Calculated properties

HfTiNbN3 [I4mm], neutral Nb-on-Ti antisite, 30-atom cell, from the pure elements by DFT (PBEsol) => E_form 1.32 eV